compound; space group; case; method; remark; result
B0.875Ga0.125N; P63/mmc; random alloy; r2SCAN+rVV10; The cell didn't keep the structure that is given, since its atoms moved up to 1.2 Å from their sites, so its values are those of a distorted form; energy of formation -1.18 eV per atom
monoclinic Ca11Al14O32; C2; substitutional Cl on the O site (Cl_O), site 4c at 0.22 0.3 0.63; r2SCAN with HSE06 band edges; further charges may be stable; "zero phonon line (hole capture at charge -1) 4.07 eV; relaxation energy (hole capture at charge -1) 1.19 eV; mean phonon energy (hole capture at charge -1) 60 meV; lower bound on the Huang Rhys factor (hole capture at charge -1) 19.8; classical barrier to nonradiative capture (hole capture at charge -1) 1.73 eV; emission peak if radiative (hole capture at charge -1) 2.88 eV"